Simulation summary

According to PET-OMAD-S+D3(BJ) (machine-learned potential), Sn$_\text{Sb}$ (site 3 of 4) in InAl$_{5}$As$_{2}$Sb$_{4}$ [No. 156] (sublattice concentration 1/12) has a substitutional energy of 1.03 eV. According to PBEsol, Al$_\text{Zn}$ in CaAu$_{2}$Zn$_{2}$Ga$_{2}$ [No. 166] (sublattice concentration 1/8) has a substitutional energy of -0.34 eV. At the TM level, Pb substituting for Pd in Pd3In [Pm-3m] (1 in 24) (remark: doubtful: it includes the strain energy of another functional's geometry) shows a substitutional energy of -0.27 eV. According to r²SCAN+D3(BJ)-ATM, Zr$_\text{Ta}$ (next to 7 Mo and 7 Ta) in Ta$_{3}$Mo$_{2}$ [No. 166] (sublattice concentration 1/21) has a substitutional energy of 0.64 eV. According to r2SCAN, Ru$_\text{Ir}$ in Ca$_{4}$Ir [No. 141] (sublattice concentration 1/6) has a substitutional energy of 1.74 eV. According to PET-OMat-S (machine-learned potential), Bi$_\text{Sb}$ in Mg$_{2}$InSbN$_{4}$ [No. 31] (sublattice concentration 1/4) has a substitutional energy of 1.85 eV. At the HSE06 level, Cd$_\text{Ag}$ (next to 12 Ag) in NiAg$_{7}$ [No. 225] (sublattice concentration 1/28) (remark: doubtful: it includes the strain energy of another functional's geometry) shows a substitutional energy of -0.25 eV. According to LDA, Ta$_\text{Zr}$ in Hf$_{6}$Zr$_{2}$Mn [No. 189] (sublattice concentration 1/6) (remark: doubtful: it includes the strain energy of another functional's geometry) has a substitutional energy of 0.26 eV. According to r²SCAN+rVV10, Co$_\text{Pd}$ in CaPdPtGe$_{2}$ [No. 119] (sublattice concentration 1/5) has a substitutional energy of 0.68 eV. At the PET-OMat-S (machine-learned potential) level, Ge substituting for In (6-fold site) in In3S4 [I41/amd] (1 in 12) shows a substitutional energy of 0.49 eV. According to rVV10, Sb$_\text{Ta}$ (site 1 of 2) in 4Hb-tantalum disulfide [No. 194] (sublattice concentration 1/12) has a substitutional energy of 3.79 eV. According to r²SCAN-L, Mg$_\text{Ag}$ in La$_{2}$RuAgC [No. 123] (sublattice concentration 1/6) (remark: doubtful: it includes the strain energy of another functional's geometry) has a substitutional energy of 0.41 eV. At the PBEsol level, B$_\text{O}$ in Ti$_{6}$O [No. 12] (sublattice concentration 1/4) shows a substitutional energy of 5.88 eV. According to HSE06, O$_\text{N}$ (1-fold site) in LiN$_{3}$ (lithium azide) [No. 166] (sublattice concentration 1/24) (remark: doubtful: it includes the strain energy of another functional's geometry) has a substitutional energy of 0.97 eV. According to r²SCAN+SOC, Hf$_\text{In}$ in InS (indium monosulfide) [No. 58] (sublattice concentration 1/16) (remark: doubtful) has a substitutional energy of -0.60 eV. According to HSE06, Fe$_\text{Ti}$ (6-fold site) in ε-titanium monoxide (sublattice concentration 1/18) has a substitutional energy of 3.20 eV. At the r²SCAN+rVV10 level, S substituting for P (next to 4 In) in In5GaP4As2 [P-4m2] (1 in 8) shows a substitutional energy of 0.14 eV. According to r2SCAN, Sn substituting for In (site 4 of 4) in In4AlAsSb4 [P1] (1 in 12) (remark: doubtful) has a substitutional energy of 0.96 eV. According to HSE06, Te$_\text{Ga}$ in zinc-blende gallium antimonide (sublattice concentration 1/16) (remark: doubtful) has a substitutional energy of 3.06 eV. According to SevenNet-l3i5+D3(BJ) (machine-learned potential), Au substituting for Cd in CdSnO3 [Pnma] (1 in 8) has a substitutional energy of 3.70 eV. According to HSE06, La$_\text{Ta}$ in α-tantalum hemicarbide [No. 164] (sublattice concentration 1/18) has a substitutional energy of 5.11 eV. According to SevenNet-0 (machine-learned potential), Sb$_\text{Pd}$ (site 1 of 2) in Pd$_{3}$NiSe$_{4}$ [No. 84] (sublattice concentration 1/12) has a substitutional energy of 0.38 eV. At the BEEF-vdW level, Zr$_\text{Y}$ (next to 12 Si) in Y$_{2}$PtSi$_{3}$ [No. 191] (sublattice concentration 1/8) (remark: doubtful) shows a substitutional energy of 0.80 eV. According to PBEsol, Li$_\text{Mg}$ in MgZrRuRh [No. 99] (sublattice concentration 1/8) has a substitutional energy of 1.04 eV.